Computed values

trigonal ZnHg2Be3S6 in P3m1 / DFT-r2SCAN / enthalpy of formation -0.7 eV/atom
B33 TiNi in Cmcm, biaxial ε∥ = -1%, (001) plane / DFT-r2SCAN / cell length a 2.869 angstrom / lattice parameter b 9.280 angstrom / c lattice constant 4.024 angstrom / ρ_calc 6.607 g/cc / avg. NN distance rNN 2.525 angstrom / shortest Ni–neighbor distance in the first coordination shell 2.525 angstrom; vs measured: unstrained TiNi (austenite, Pm-3m): density 6.45 g/cm³
CaMgAu2 in P4/mmm / DFT-HSE06 (remark: without LO-TO splitting) / highest optical phonon frequency at Γ 228 cm⁻¹
tetragonal Hg2SiTe4 in I-42m / PET-MAD-S 1.6 (machine-learned potential) / compression modulus 25 GPa
Hf3SnS8 in P2 / DFT-r2SCAN / directionally averaged hole effective mass (harmonic mean) 0.406 m₀
trigonal Sn2TiS3Se3 in P3m1, keeping the ZrSn2S3Se3 lattice / PET-OMAD-S+D3(BJ) (machine-learned potential) (remark: without LO-TO splitting) / highest optical phonon frequency at Γ 327 cm⁻¹
tetragonal PdZr2Sb3 in P-4m2, biaxial ε∥ = +1.5%, (001) plane / DFT-PBEsol / lowest ω_opt(Γ) (< 0 if imaginary) 59.64 cm⁻¹
monoclinic In2K3I5 in C2/m / DFT-r2SCAN / volume 44 Å3/atom
monoclinic HfSnK2Se4 in P2/m, under +2.25% shear between [100] and [010] / DFT-HSE06 / calculated band gap 0.6 eV
Ca2MnI6 in P-31m / DFT (LDA) / net magnetization 0.6 μ_B/atom
hexagonal SiO2 in P6322, ε_[0001] = +1.6%, uniaxial / DFT-r2SCAN / strain energy 2.861 meV/atom / uniaxial tensile stress (negative in compression) 3.696 GPa
tetragonal PdNiCo4Y6 in I4/mmm, under uniaxial strain of +2.4% in the [100] direction, other dimensions fixed / DFT-PBEsol / net magnetization 0.2 μ_B/atom